diamond cubic Si (space group Fd-3m), Ta migration by the interstitial mechanism, path: the lowest for long-range travel, charge 0; hybrid DFT (HSE06) (remark: a change of spin could lower the barrier; the same calculation in r2SCAN missed its lab check); pressure derivative of the migration barrier, dE_m/dP 14.3 Å3; lowest slope of migration energy vs. tensile biaxial strain in the (001) plane among hop orientations -153 meV/%; highest slope of migration energy vs. tensile biaxial strain in the (001) plane among hop orientations -87 meV/%; lower limit over orientations of the slope of hopping barrier versus tensile strain, uniaxial loading along [110] -95 meV/%; max. dE_m/dε over orientations (uniaxial stress ∥ [110], tensile ε > 0) -7 meV/%
gas-phase formation of BHBr2 and SiH3SiH2Br from BBr3 and Si2H6 via ligand exchange; CCSD(T)//ωB97X-D3(BJ) (remark: not checked against measurements; its basis overbinds saddles with such heavy atoms, so the barrier is probably too low); singlet TS enthalpy relative to isolated reactants (T = 298 K) 82.1 kJ mol⁻¹
gas-phase ligand exchange Pt(acac)2 + SiH2Cl2 → Pt(acac)Cl + SiH2ClOC(CH3)(CHC(CH3)(O)), acac: acetylacetonate; r²SCAN-D4//ωB97X-D3(BJ) (remark: not checked against measurements); 298 K reaction enthalpy 148.3 kJ mol⁻¹
wurtzite GaN co-doped with Ca (25% of cation sites) and Ta (12.5% of cation sites), zero pressure, one Ga30Ca12Ta6N48 SQS; hybrid DFT (HSE06) (remark: not checked against measurements); a lattice parameter 3.362 Å; lattice constant c 5.435 Å
the first transition state in the aqueous cleavage of the Si-H bond of Si(GeH3)2(OH)-H (a cluster model of SiGe) by water, 3 further explicit waters, in pure water, associative path; at this point: Si-O forms and 2 H transfers; B3LYP-D4/C-PCM; length of the Si–H bond to the leaving group 1.492 Å; abs(ν_imag) 559 1/cm; interatomic distance r(Si-O) for the developing bond 1.804 Å; angle between the forming bond and the leaving-group bond 92 degrees
quartz (SiO2) (space group P3221), carbon–phosphorus defect pair (C_Si–P_Si), charge 0, spin 1/2, about C1 symmetry, nucleus: P with 4 O at 1.45 to 1.58 Å, part of the defect, 4.01 Å from the atom with the most spin; PBEsol on HSE06 geometries (remark: this charge is never the stable one; the isotropic part lacks core polarization; in a test radical the isotropic part was over 25% off the all-electron value); ³¹P isotropic hyperfine interaction a_iso 3.49 MHz; dipolar ³¹P hyperfine coupling T (A∥ = A_iso + 2T) 0.39 MHz
glassy InGaZnO4, Ga atom (bonded to 5 O; 3.54 Å from the defect) at an O vacancy (charge 0; the missing O was bonded to 1 In, 1 Ga and 1 Zn; nearest metals In at 1.4 Å, Ga at 1.6 Å, Zn at 2.3 Å, Zn at 2.8 Å and Zn at 3.0 Å); DFT (r2SCAN) (remark: not checked against measurements; a learned potential made the glass; with the core hole its sign may differ); initial-state gallium 1s core-electron binding energy minus its mean value in the film without defects -0.06 eV; initial-state chemical shift of the Ga 1s XPS binding energy from the same atom's defect-free value 0.03 eV
a-Ga-Zn-O (cation ratio Ga:Zn = 2:1), Ga atom (bonded to 4 O; 3.59 Å from the defect) at interstitial H (charge -1; as H on metal; nearest metals Ga at 1.6 Å, Zn at 1.8 Å, Ga at 2.9 Å, Ga at 3.2 Å and Zn at 3.2 Å); HSE06 on r²SCAN geometries (remark: such values missed their lab check; a learned potential made the glass; usually not the lowest form at this charge; includes a lasting rearrangement of the glass); ⁷¹Ga quadrupolar coupling constant C_Q -13.3 MHz
decomposition of adsorbed Al(iPr-amd)(CH3)2 to adsorbed Al(CH3)2 and adsorbed N,N'-diisopropylacetamidinate on the NiAl(110) surface terminated by both aluminum and nickel, iPr-amd: N,N'-diisopropylacetamidinate; RPBE//rev-vdW-DF2 (remark: this method puts whole depositions too far uphill); reaction energy at infinite separation of the adsorbed species 0.45 eV
formation of PtH(SiH3)Cl2(CO) from PtCl2(CO) and SiH4 by gas-phase oxidative addition; transition-state theory with Eckart tunneling on ωB97M-V//ωB97X-D3(BJ) (remark: this method missed its lab check on rates; in ωB97M-V at 300 °C it's limited by collisions, so only an upper bound; part of the path wasn't followed, so the barrier may be higher; overstated, as the saddle lies below the reactants; may be far slower at low pressure); log₁₀ of the rate coefficient in cm³ molecule⁻¹ s⁻¹ at 100 °C in the high-pressure limit -9.4; log₁₀ of the rate coefficient in cm³ molecule⁻¹ s⁻¹ at 200 °C in the high-pressure limit -9.3; log₁₀ of the rate coefficient in cm³ molecule⁻¹ s⁻¹ at 300 °C in the high-pressure limit -9.3; log₁₀ of the rate coefficient in cm³ molecule⁻¹ s⁻¹ at 400 °C in the high-pressure limit -9.3
gaseous ReS⁻, anion of: rhenium monosulfide; ωB97M-V//ωB97X-D3(BJ); spin multiplicity of the lowest electronic state 5
amorphous MgSiO3, reaction Si-O + HF → Si-F + H-O of one molecule with one Si-O bond, at one 1.7 Å bond picked as typical, with the attacked Si bonded to 4 O, and the leaving O to 2 Si and 1 Mg at angles of 110° and 111° to the bond; PBE0-D3(BJ) on r²SCAN+rVV10 geometries (remark: a learned potential made the glass; the search may have missed a lower form); computed zone-center band gap of the reacted supercell 6.11 eV
missing O atom with N added, near the boundary of amorphous HfO2 on amorphous InGaZn4O7, distance from interface 1 into the amorphous InGaZn4O7: 6.7 Å; hybrid DFT (HSE06) (remark: one site in one model); total spin magnetization in charge state -1 0.00 μB; nearest-neighbour distance of the N atom (N–Ga), q = -1 1.871 Å; IAO atomic charge of N for the defect in charge state -1 -1.12 e
an isolated pair of neutral Tc and Tl atoms, lowest electronic state found, relative to the separate atoms; scalar-relativistic r²SCAN (remark: not checked against measurements; r2SCAN's free Tc atom has a configuration that isn't the lowest in CCSD(T); lacks spin-orbit coupling, which matters here); E_int at R = 1.8 Å 9.404 eV; E_int at R = 2 Å 2.627 eV; E_int at R = 2.2 Å -0.210 eV; E_int at R = 2.4 Å -1.217 eV
As-doped Ge (Fd-3m, 3.12 at.% substitutional As, 1.4×10²¹ cm⁻³), periodically doped with neutral impurities, r2SCAN cell parameters from before doping, excluding SOC, CB edge read at the L point; DFT (r2SCAN) (remark: the same calculation in HSE06 missed its lab check); Moss–Burstein shift from rigid-band filling of the pure host to the same electron concentration 0.639 eV; optical mass for the same number of electrons added to the frozen bands of the undoped host 0.202 m_0; bare plasma frequency ωp of the pristine host under rigid-band n-type doping to the same carrier density 3.05 eV
4H-SiC (space group P63mc), gold dopant on a carbon site (Au_C), polytype 4H, site C_h, q = +3, N_def = 1E20 cm^-3, carrier scattering excluded, direction-averaged; HSE06 (partly with r²SCAN force constants) + T-matrix and Boltzmann transport (remark: the same calculation in r2SCAN missed its lab check on dopants that give free carriers; the defect's scattering is probably a little low; from a small supercell, whose images affect the defect strongly); lattice thermal conductivity (T = 300 K, boundary mean free path Λb = 20 nm) 24.8 W/m-K; lattice thermal conductivity (T = 300 K, boundary mean free path Λb = 100 nm) 53.3 W/m-K; lattice thermal conductivity (T = 300 K, boundary mean free path Λb = 1000 nm) 90.3 W/m-K